Simulation summary

crystal  symmetry  method  cell volume per atom [Å³ per atom]
YNi4Sn  Cmmm  DFT (LDA)  14